compound, symmetry, system, theory, DOS within ~0.4 eV of EF [states/eV per atom]
tetragonal HfRuNiSi2, I-4m2, "neutral antisite Hf on the Ru sublattice, 25-atom cell", BLYP, 0.499
monoclinic Mg6Pd5Sn, C2/m, "neutral Pd vacancy (site 3 of 3), 24-atom cell", rev-vdW-DF2, 0.350